Computed values

crystal; system; functional; remark; result
a free-standing (011) film of 8 cation layers cut from polar orthorhombic (Pca21) ZrO2; polar axis c, 1×2 cell, with 3 × (F⁻ added on the positive face and O replaced by F on the negative face) per 76 Å² cell; r²SCAN on r²SCAN+rVV10 geometries; "not checked against measurements; includes the effect of the field from its faces' net charge; it may have no barrier to the lower form; rough, as the bare film leaves this phase; only metastable"; formation energy per surface charge pair from the bare film and HF, with H₂O as byproduct (negative values are favorable) -2.043 eV
unsupported 6-cation-layer (001) slab cleaved from ferroelectric o-HfO₂ (Pca21); [001] polar axis, two-sided HF adsorption, 1 per side per 26 Å² cell, sides defined by the as-cut polarization; r²SCAN on r²SCAN+rVV10 geometries; "not checked against measurements; the film left that phase as it relaxed, and what it became depends on the search; rough, as the bare film leaves this phase"; average adsorption energy E_ads per HF molecule, referenced to the clean slab (negative if favourable) -2.161 eV
a free-standing (011) film of 8 cation layers cut from polar orthorhombic (Pca21) Hf0.5Zr0.5O2; polar axis c, Hf and Zr in alternate planes, with 1 H2O taken up on each face per 37 Å² cell; r²SCAN+rVV10; "this method missed its lab check; includes the effect of the field from its faces' net charge; it may have no barrier to the lower form; rough, as the bare film leaves this phase; only metastable"; average adsorption energy E_ads per H₂O molecule, referenced to the clean slab (negative if favourable) -1.226 eV